Compound; Case; Theory; Remark; Result
clean (110) facet of Mo; reaction Mo(NMe2)4 → Mo(NMe2)3* + NMe2* (Mo(NMe2)4 = tetrakis(dimethylamido)molybdenum), 1.12 nm² supercell, gas pressure 10 Pa; transition-state theory on rev-vdW-DF2//r2SCAN+rVV10; "this method missed its lab check on sticking probabilities; a higher saddle may lie on the way; other bonds change too"; "log10 of the reverse rate constant in s⁻¹ at 250 °C 3.7; log10 of the reactive sticking probability at 250 °C 0.0"
clean (110) facet of W; "reaction Mo(cht)(CO)3 → Mo(cht)(CO)2* + CO* (Mo(cht)(CO)3 = tricarbonyl(cycloheptatriene)molybdenum) at a full inhibitor layer of 3-hexyne (bound by hexyne → C6H9* + ½ H2; 3.4 per nm²), less one molecule per cell,, 1.48 nm² supercell, gas pressure 10 Pa"; transition-state theory on optB88-vdW//r2SCAN+rVV10; "not checked against measurements; a spectator ligand has slipped on or left its metal; from a constrained structure, not a true saddle; the rate leaves out the wait in a deeper state, so may be far too fast; the top may be a constrained point on the way into the layer; with estimated vibrations"; log10 of the reverse rate constant in s⁻¹ at 250 °C -6.6
bare Ru(0001); "reaction Ru(chd)(CO)3 → Ru(chd)(CO)2* + CO* (Ru(chd)(CO)3 = tricarbonyl(1,3-cyclohexadiene)ruthenium) at a full inhibitor layer of pyridine (bound by pyridine → pyridine*; 2.5 per nm²), less one molecule per cell,, 1.57 nm² cell, gas at 10 Pa"; transition-state theory on optB88-vdW//r2SCAN+rVV10; "not checked against measurements; from a constrained structure, not a true saddle; other bonds change too; with estimated vibrations"; "log10 of the reverse rate constant in s⁻¹ at 250 °C 7.7; log10 of the reactive sticking probability at 250 °C 0.0"
clean (100) surface of TiN; "reaction Mo(NMe2)4 → C8H23MoN4* + H* (by C-H scission, on the surface's metal atoms; Mo(NMe2)4 = tetrakis(dimethylamido)molybdenum), 1.16 nm² supercell, gas pressure 10 Pa"; transition-state theory on r2SCAN+rVV10; "this method missed its lab check on sticking probabilities; crowded by its periodic images; other bonds change too; the path was followed in a higher electronic state"; log10 of the reverse rate constant in s⁻¹ at 250 °C 6.6